Computed values

B3LYP-D4/C-PCM gives the third transition state in the aqueous cleavage of the Si-N bond of Si(CH3)2(NH2)-NHSiH3 (a cluster model of SiCN) by two HF (3 further explicit waters, etchant at 1 mol/L, its parts already together, associative path; at this point: Si-N breaks) a d(Si–N) for the bond to the leaving group of 2.557 Å and a magnitude of the unstable-mode frequency of 64 cm^-1.
B3LYP-D4/C-PCM predicts that the fourth transition state in the aqueous cleavage of the Si-N bond of SiF3-NHSiF3 (a cluster model of silicon nitride) by water (helped by H3PO4) (3 further explicit waters, etchant at 1 mol/L, associative path; at this point: H transfer) has a d(Si–N) for the bond to the leaving group of 2.040 Å and a magnitude of the unstable-mode frequency of 262 cm^-1.
B3LYP-D4/C-PCM gives the first intermediate in the aqueous cleavage of the Si-N bond of Si(NHSiH3)2(NH2)-NHSiH3 (a cluster model of silicon nitride) by two HF (3 further explicit waters, etchant at 1 mol/L, its parts already together, associative path; at this point: adduct) a d(Si–N) for the bond to the leaving group of 1.762 Å, an interatomic distance between Si and F in the new bond of 1.747 Å and an angle of the new bond relative to the bond to the leaving group of 89 deg.
B3LYP-D4/C-PCM predicts that the fifth transition state in the aqueous cleavage of the Si-N bond of Si(NHSiH3)F2-NHSiH3 (a cluster model of silicon nitride) by HF with HCl (3 further explicit waters, etchant at 1 mol/L, its parts already together, associative path; at this point: Si-N breaks) has a d(Si–N) for the bond to the leaving group of 3.372 Å and a magnitude of the unstable-mode frequency of 44 cm^-1.
B3LYP-D4/C-PCM predicts that the fourth intermediate in the aqueous cleavage of the Si-N bond of Si(NH2)F2-N(SiH3)2 (a cluster model of silicon nitride) by H3PO4 with H3O⁺ (3 further explicit waters, etchant at 1 mol/L, its parts already together, associative path; at this point: adduct) has a d(Si–N) for the bond to the leaving group of 1.956 Å.
B3LYP-D4/C-PCM predicts that the fifth intermediate in the aqueous cleavage of the Si-N bond of Si(NH2)F2-N(SiH3)2 (a cluster model of silicon nitride) by water (helped by NH3) (3 further explicit waters, etchant at 1 mol/L, associative path; at this point: adduct) has a d(Si–N) for the bond to the leaving group of 1.849 Å.
B3LYP-D4/C-PCM gives the third intermediate in the aqueous cleavage of the Si-N bond of SiF3-NHSi(NH2)3 (a cluster model of silicon nitride) by HF with H3O⁺ (3 further explicit waters, etchant at 1 mol/L, its parts already together, associative path; at this point: adduct) a d(Si–N) for the bond to the leaving group of 1.982 Å, an interatomic distance between Si and O in the new bond of 1.860 Å and an angle of the new bond relative to the bond to the leaving group of 87 deg.
B3LYP-D4/C-PCM predicts that intermediate 2 of the Si(NH2)3-NH2 + HF reaction (Si–N cleavage, aqueous, silicon nitride cluster model) (1 further explicit water, etchant at 1 mol/L, associative path; at this point: adduct) has a d(Si–N) for the bond to the leaving group of 2.041 Å, an interatomic distance between Si and F in the new bond of 1.716 Å and an angle of the new bond relative to the bond to the leaving group of 179 deg.